compound	symmetry	case	theory	nearest-neighbour V–O distance, charge state -1 [Å]	off-center distance of the V dopant, charge state -1 [Å]	nearest-neighbour V–O distance, charge state -3 [Å]	off-center distance of the V dopant, charge state -3 [Å]
PZT 50/50	R3m, No. 160	vanadium replacing lead, Wyckoff 3a site, 9-fold coordinated by O, mean neighbour distance 2.77 Å	DD-RSH-CAM	2.01	0.73	2.09	1.37